DFT results

formula, symmetry, case, method, result, measured
CuO (copper oxide), P42/m, -, r²SCAN, crystallographic density Dx 6.62 g/cm³; cohesive energy (E_coh) 4.09 eV atom⁻¹, "CuO (C2/c): cohesive energy 744.8 kJ/mol (standard enthalpy of atomisation at 298 K); CuO (monoclinic, C2/c): density 6.4 g/cm³ (298 K)"
Rh2O3, R-3c, -, r²SCAN, heat of formation -0.90 eV atom⁻¹, Rh2O3 (phase not stated): formation enthalpy -382.39 kJ/mol (298 K)
Li2Ca2NdYF12, P3, (10-11) surface plane, r²SCAN, surface energy per unit area 0.77 J/m2, -
FeCN3H6S2, P-1, -, derived from the RPA on the spins' coupling (on r2SCAN+U's orbitals), ΔE_RPA = E(FM) − E(lowest antiparallel order) 563 meV per magnetic atom, -
Pd2O(SO4), P2/m, -, r2SCAN+rVV10, crystallographic density Dx 5.44 g/cm³; ΔE vs. competing phases 18 meV per atom; cohesive energy (E_coh) 4.24 eV atom⁻¹; N(EF) 0.05 per eV per atom, -
intermetallic Mn2NbGa, Fm-3m, (100) surface plane, r2SCAN+rVV10, surface energy per unit area 2.09 J/m2, -
SrGdMnCrO6, P21, -, r2SCAN+U, volume per atom 11.1 A^3/atom, -
YTh3Cr8Al6C6, Cm, -, r²SCAN, heat of formation -0.30 eV atom⁻¹, -
RbAgFeF6 (rubidium silver iron fluoride), Pnma, -, r2SCAN+U, heat of formation -2.31 eV atom⁻¹, -
CuFeCrO3 (copper iron chromium oxide), P-1, -, r2SCAN+U, crystallographic density Dx 5.90 g/cm³; ΔE vs. competing phases 77 meV per atom; N(EF) 0.14 per eV per atom, -
GeMoO4, P-1, (110) surface plane, r²SCAN, ionisation energy 6.16 eV, -
FeBe2B2 (iron beryllium boride), Pnnm, -, r²SCAN, heat of formation 0.12 eV atom⁻¹, -
Y2Co2Se5 (yttrium cobalt selenide), C2/m, -, r2SCAN+rVV10, crystallographic density Dx 5.89 g/cm³; ΔE vs. competing phases 139 meV per atom; cohesive energy (E_coh) 4.79 eV atom⁻¹; N(EF) 0.08 per eV per atom, -
chalcopyrite NaPN2, I-42d, -, r²SCAN, shear modulus 93 GPa; E 229 GPa, -
Te2O4I, P-1, (101) surface, r2SCAN+rVV10, surface energy per unit area 0.24 J/m2, -
intermetallic Ti7MnAl24, P4/mmm, -, r²SCAN, B0 112 GPa, -
Zn2TeS, P41212, -, r2SCAN+rVV10, volume per atom 24.5 A^3/atom, -
Zr2Sb2O7, Cc, -, r²SCAN, volume per atom 15.6 A^3/atom, -
Ta3Mn3C (tantalum manganese carbide), P4/mmm, -, r²SCAN, volume per atom 14.7 A^3/atom, -
CaPb2Cd5O8 (calcium lead cadmium oxide), I4/mmm, -, r²SCAN, heat of formation -1.37 eV atom⁻¹, -
Pb2ReTcO6 (lead rhenium technetium oxide), Imma, (011) surface plane, r²SCAN, surface energy per unit area 0.94 J/m2, -
Sc2FeNi4AlB2, P4/mbm, -, r²SCAN, crystallographic density Dx 6.25 g/cm³; ΔE vs. competing phases 51 meV per atom; cohesive energy (E_coh) 5.27 eV atom⁻¹; N(EF) 0.50 per eV per atom, -
intermetallic Mn2FeIr, P4/mmm, (111) surface plane, r²SCAN, surface energy per unit area 2.09 J/m2, -
intermetallic La3Zr5Ta2, Pmmn, -, r²SCAN, volume per atom 25.6 A^3/atom, -
PtSi2 (platinum silicide), Fm-3m, no spin, r²SCAN, crystallographic density Dx 8.71 g/cm³; cohesive energy (E_coh) 5.43 eV atom⁻¹; N(EF) 0.246 per eV per atom, -
Sn2Sb2Te5, C2/m, -, r2SCAN+rVV10, volume per atom 32.8 A^3/atom, -
Ca2FeRh4B4 (calcium iron rhodium boride), Fmmm, -, PBEsol, largest site-resolved magnetic moment 1.41 μ_B; magnetisation μ0M 0.00 T; absolute spin polarisation at the Fermi level 0.00 %; energetic preference for ferromagnetism over the lowest-lying alternative ordering -38 meV per magnetic atom, -
Be7O4N2, P63/mmc, -, r2SCAN+rVV10, magnetic moment 0.00 Bohr magnetons per atom, -
AgCu2AsO4, I4/mcm, -, r2SCAN+rVV10, volume per atom 14.2 A^3/atom, -
Sc2Ge2Te5, Cm, -, r2SCAN+rVV10, crystallographic density Dx 5.63 g/cm³; ΔE vs. competing phases 26 meV per atom; N(EF) 0.05 per eV per atom, -
LaSc2Ge3, Pnma, -, r²SCAN, heat of formation -0.73 eV atom⁻¹, -
NbPdS3 (niobium palladium sulfide), C2/m, -, r2SCAN+rVV10, crystallographic density Dx 5.10 g/cm³; ΔE vs. competing phases 116 meV per atom; cohesive energy (E_coh) 4.91 eV atom⁻¹; N(EF) 0.41 per eV per atom, -